Task: estimate the hybrid DFT (HSE06) result for MoIrCuAl5 intermetallic (space group No. 156).
Answer: electronic density of states near the Fermi level (within about 0.2 eV) 0.386 states/eV per atom